Q: What does r2SCAN, from the optical spectrum give for SnTi$_{2}$N in P6$_{3}$/mmc?
A: The Drude plasma frequency is 5.03 eV.

Q: What does r2SCAN, from the optical spectrum give for AlB2-type manganese diboride?
A: The Drude plasma frequency is 2.68 eV.

Q: What does r2SCAN, from the optical spectrum give for TiCr$_{3}$Cu$_{2}$Se$_{8}$ in R$\bar{3}$m?
A: The Drude plasma frequency is 2.04 eV.

Q: What does r2SCAN, from the optical spectrum give for Ga$_{3}$ZnCa$_{2}$ in Cm?
A: The Drude plasma frequency is 3.81 eV.

Q: What does r2SCAN, from the optical spectrum give for GaBaK in P$\bar{3}$m1?
A: The Drude plasma frequency is 2.43 eV.

Q: What does r2SCAN, from the optical spectrum give for trigonal V$_{6}$C$_{5}$?
A: The Drude plasma frequency is 2.18 eV.

Task: estimate the r2SCAN, from the optical spectrum result for BaMg11Au in C2/m.
Answer: Drude plasma frequency 4.19 eV

Q: What does r2SCAN, from the optical spectrum give for Y3MnCo8 in R-3m?
A: The Drude plasma frequency is 2.73 eV.